DFT results

At the PET-OMat-S (machine-learned potential) level, Au$_4$Mg$_3$Nb [P4/mmm] (+1% isotropic strain within the (001) plane) shows a strain energy per atom of 0.578 meV/atom and an average in-plane stress (tensile positive) of 0.537 GPa. According to r²SCAN, double perovskite La$_2$LiNbO$_6$ (uniaxially strained by -0.5% along [001]) has a strain energy per atom of 0.178 meV/atom and a uniaxial tensile stress (negative in compression) of -0.761 GPa. According to r2SCAN+rVV10, GeO$_8$Pb$_5$ [P-1] (-1% isotropic strain within the (001) plane) has a strain energy per atom of 1.736 meV/atom and an average in-plane stress (tensile positive) of -1.536 GPa. At the MACE-MPA-0 (machine-learned potential) level, Ru$_4$Si$_6$Y [I-42m] (uniaxially strained by -3% along [110]) shows a strain energy per atom of 3.978 meV/atom and a uniaxial tensile stress (negative in compression) of -2.439 GPa. According to GFN1-xTB (tight binding), SiGe [P-6m2] (+1.5% biaxial strain in the (10-10) plane) has a strain energy per atom of 4.623 meV/atom and an average in-plane stress (tensile positive) of 2.061 GPa. According to MEAM (force field), Ni$_7$Pt [P-6m2] (-2.4% isotropic strain within the (0001) plane) has a strain energy per atom of 18.98 meV/atom and an average in-plane stress (tensile positive) of -11.76 GPa. According to PBEsol, cinnabar CdTe [P3121] (+4.5% shear strain between [11-20] and [1-100]) has a strain energy per atom of 3.387 meV/atom and a shear component of the stress tensor of 0.802 GPa. At the r²SCAN level, Pt5Cu2Al7 [Cmmm] (-2.4% biaxial strain in the (001) plane) (remark: doubtful) shows a strain energy per atom of 10.05 meV/atom.